Simulation summary

At the r²SCAN level, PtSi64 (P-43m) shows a smallest silicon–silicon separation d_min of 2.33 Å and a shortest Pt–Si distance of 2.47 Å.
At the r2SCAN+rVV10 level, NH4Be(NH3)F3·NH3 (P212121) shows a shortest N–H distance of 1.02 Å and a shortest Be–F distance of 1.54 Å.
According to r²SCAN, tetragonal Ti2Mn2RhIrAl2 (P-4m2, no. 115) has a shortest Ti–Ir distance of 2.57 Å, a shortest Ti–Mn distance of 2.57 Å, a shortest Mn–Al distance of 2.59 Å and a shortest Rh–Al distance of 2.65 Å.
According to r²SCAN, tetragonal Sr5MgGa4 (P4/mmm, no. 123) has a shortest Sr–Ga distance of 3.32 Å and a shortest Sr–Mg distance of 3.66 Å.